| Formula | Symmetry | System | Theory | Work function φ [eV] |
|---|---|---|---|---|
| Mo$_{3}$Hf$_{2}$N$_{6}$ | P6$_{3}$/mcm, No. 193 | (11$\bar{2}$0) facet | r2SCAN | 3.85 |
| AgSe | Cmcm, No. 63 | (100) facet | r2SCAN | 5.51 |